compound, symmetry, case, method, remark, result
ordered Ge₀.₂₅Si₀.₇₅O₂, "Cmmm, No. 65", -0.8% biaxial strain in the (001) plane, rev-vdW-DF2, -, hole effective mass mh* harmonically averaged over directions 1.289 m_e
ordered Ga₀.₁₂₅Al₀.₈₇₅N, "P3m1, No. 156", -, DFT (LDA), -, hole effective mass mh* harmonically averaged over directions 0.779 m_e
Sr2HfZrO6, P4/mmm, -, revPBE, doubtful, hole effective mass mh* harmonically averaged over directions 1.283 m_e
ordered Sc₀.₂₅Al₀.₂₅Ga₀.₅N, "R3m, No. 160", -, PBE+rVV10L, -, hole effective mass mh* harmonically averaged over directions 0.684 m_e
ordered Ba₀.₅Sr₀.₅TiO₃, "P4/mmm, No. 123", -, DFT-PBE, doubtful, hole effective mass mh* harmonically averaged over directions 1.149 m_e
Al₂GaP₂Sb, "Imm2, No. 44", -, WC, -, hole effective mass mh* harmonically averaged over directions 0.230 m_e
LaO₇ScSi₂, "C2, No. 5", +2.4% biaxial strain in the (010) plane, SCAN, -, hole effective mass mh* harmonically averaged over directions 2.352 m_e; ΔE vs. the undeformed cell 11.21 meV/atom; half-trace of the in-plane stress tensor (compression negative) 6.072 GPa
Sn3SSe5, R3, -, WC, -, hole effective mass mh* harmonically averaged over directions 0.580 m_e